Computed values

crystal; symmetry; system; method; remark; result
α-cristobalite germanium dioxide; P41212; neutral interstitial H, germanium-rich, 24 atoms/cell; DFT (PBEsol); -; defect formation energy 1.2 eV
intermetallic Y2FeGa6; -; slab model of the (111) surface, approximately 15 Å thick, indexed in the unit cell of the ordered structure; HSE06 hybrid DFT; -; net spin moment 0.3 μ_B/atom
indium(III) telluride (In2Te3); -; Al dopant on an In site (site 1 of 2) in a sheet, 1 out of 14; HSE12; -; valence band maximum below the vacuum level 5.3 eV
lithium praseodymium antimonide (Li3PrSb2); P-3m1; -; PBEsol+U+SOC; -; net spin moment 0.3 μ_B/atom
intermetallic Pt4AgCu5; P4/mmm; (101)-oriented surface, 10.8 Å slab; DFT (PBEsol); -; work function φ 5.0 eV
Lu2Pt; Pnma; (010) surface, 9.2 Å film; HSEsol; doubtful: it includes the strain energy of another functional's geometry; γ_surf 1.3 J m⁻²
niobium vanadium carbide (NbV2C2); R-3m; neutral C vacancy, 35 atoms per supercell, pure elements as reference; r2SCAN+SOC; doubtful: it includes the strain energy of another functional's geometry; defect formation energy 1.7 eV
ω-titanium; -; Pd on a lattice site (11-fold site), 1 out of 36; r2SCAN meta-GGA; -; substitutional energy -0.5 eV
Sc8GeAs5; I-4; P dopant on an As site (site 1 of 2), 1 out of 10; r2SCAN meta-GGA; -; substitutional energy -0.2 eV
barium polonide (BaPo); Fm-3m; (110)-oriented surface, 7.5 Å slab; HSE06 hybrid DFT; -; calculated VBM–CBM gap 1.3 eV
intermetallic Ba3Sr3Ca8; P-1; neutral Ba vacancy (next to 2 Ba, 6 Ca and 4 Sr), 28 atoms per supercell, pure elements as reference; MACE-MPA-0 (machine-learned potential); -; defect formation energy 0.9 eV
CuIn2Sn2; C2/c; -; DFT (PBEsol); -; average DOS within approximately ±0.2 eV of the Fermi level 0.400 states/eV per atom
tungsten vanadium oxide (WVO4); Pbcn; -; DFT (PBEsol); "not the ground state; doubtful; without LO-TO splitting"; highest phonon wavenumber at q = 0 (without LO–TO splitting) 735 cm-1
intermetallic SrMg6In6; C2/m; neutral Mg vacancy (site 2 of 2), 26-atom simulation cell; r2SCAN meta-GGA; -; "mean radial shift ⟨Δr⟩ of the defect's first neighbours (negative if inward) -0.084 angstrom; maximum host-atom displacement Δr_max 0.170 angstrom"
SrMg2SnSi; I4mm; (100) surface, 6.9 Å film; DFT-LDA; -; average DOS within approximately ±0.2 eV of the Fermi level 0.552 states/eV per atom
intermetallic Sc4CoPd2Zn; R-3m; -; DFT (PBEsol); -; average DOS within approximately ±0.4 eV of the Fermi level 0.677 states/eV per atom